Calculated properties

With r2SCAN, we obtain for SnPt5Pd2 (space group Pbam) a plasma frequency of 3.80 eV, a rms Fermi velocity of 3.40 ×10⁵ m/s, a resistivity times mean free path of 13.5 ×10⁻¹⁶ Ω m², a lowest plasma frequency of 3.24 eV, a highest plasma frequency of 4.45 eV and a resistivity times mean free path along best axis of 10.9 ×10⁻¹⁶ Ω m².

With r2SCAN, we obtain for Ni6SbTe2 (space group I4mm) a plasma frequency of 3.71 eV, a rms Fermi velocity of 3.62 ×10⁵ m/s, a resistivity times mean free path of 13.5 ×10⁻¹⁶ Ω m², a lowest plasma frequency of 1.68 eV, a highest plasma frequency of 4.39 eV and a resistivity times mean free path along best axis of 9.73 ×10⁻¹⁶ Ω m².

Calculations on In3ZnLa2 (space group Cm) with r2SCAN yield a plasma frequency of 2.35 eV, a rms Fermi velocity of 4.14 ×10⁵ m/s, a resistivity times mean free path of 39.9 ×10⁻¹⁶ Ω m², a lowest plasma frequency of 2.27 eV, a highest plasma frequency of 2.42 eV and a resistivity times mean free path along best axis of 35.2 ×10⁻¹⁶ Ω m².

With r2SCAN, we obtain for Zn4CuLa5 (space group P4/mmm) a plasma frequency of 4.16 eV, a rms Fermi velocity of 4.27 ×10⁵ m/s, a resistivity times mean free path of 15.0 ×10⁻¹⁶ Ω m², a lowest plasma frequency of 3.68 eV, a highest plasma frequency of 4.38 eV and a resistivity times mean free path along best axis of 13.5 ×10⁻¹⁶ Ω m².